Simulation summary

1. hexagonal YAlO3 (space group P63/mmc): DFT (PBE) (remark: doubtful: it includes the strain energy of another functional's geometry) relative energy E<sub>rel</sub> (reference: R32 structure) -140.0 meV per atom